Calculated properties

1. In5 Rh1 Sc1 (space group No. 123): DFT (r2SCAN) (remark: metallic, and in good metals electrons carry most of the heat) Wiedemann–Franz electronic thermal conductivity at 300 K 48 W/m-K, ratio of bulk modulus to shear modulus 2.35, longitudinal acoustic velocity 4.07 km/s, shear wave velocity 2.12 km/s, vm 2.37 km/s, ΘD 253 K, minimal lattice thermal conductivity (k_min) 0.59 W/m-K